{"compound": "Rb3KCu2P2", "space_group": "Pm", "method": "mBJ", "calculated smallest direct gap [eV]": 1.810}
{"compound": "CH₃Br", "space_group": "Cmc2₁, no. 36", "method": "HSE06+D3", "calculated smallest direct gap [eV]": 6.120}
{"compound": "Pb₃CaGe₂O₈", "space_group": "C2, no. 5", "system": "+0.5% uniaxial strain along [010]", "method": "DD-r2SCANH", "calculated smallest direct gap [eV]": 4.907}
{"compound": "InFeRuNb", "space_group": "F4̄3m, no. 216", "system": "+3% biaxial strain in the (001) plane, other dimensions held", "method": "DFT-HSE06", "calculated smallest direct gap [eV]": 1.304, "energy relative to the unstrained cell [meV/atom]": 39.50, "mean in-plane stress, positive in tension [GPa]": 13.10}
{"compound": "Ga₄InP₃Sb₂", "space_group": "Imm2, no. 44", "system": "on the lattice of InGa4As3Sb2", "method": "DFT-r2SCAN", "remark": "doubtful: the gap is so narrow that the bands may be crossed or inverted", "calculated smallest direct gap [eV]": 0.072}
{"compound": "ordered Hg₀.₂Cd₀.₈Se", "space_group": "I4̄, no. 82", "method": "GW (G0W0 from PBE)", "calculated smallest direct gap [eV]": 0.888}
{"compound": "C4H5BrAtN3", "space_group": "P-1", "method": "DD-r2SCANH", "calculated smallest direct gap [eV]": 3.897}
{"compound": "Cd₃PbS₃Te", "space_group": "R3m, no. 160", "method": "PBEsol+D3", "calculated smallest direct gap [eV]": 0.992}
{"compound": "InAl₅P₂As₄", "space_group": "P3m1, no. 156", "system": "-1% uniaxial strain along [1-100]", "method": "GW (G0W0 from PBE)", "calculated smallest direct gap [eV]": 2.002}
{"compound": "CaN₆", "space_group": "Fddd, no. 70", "system": "-1.2% biaxial strain in the (100) plane", "method": "SCAN", "calculated smallest direct gap [eV]": 3.825}
{"compound": "GeF₄ (tetrafluorogermane)", "space_group": "C2/c, no. 15", "system": "+1% biaxial strain in the (010) plane", "method": "rVV10", "calculated smallest direct gap [eV]": 5.088}
{"compound": "OsBa₂N₂", "space_group": "I4/mmm, no. 139", "method": "EV93", "calculated smallest direct gap [eV]": 0.312}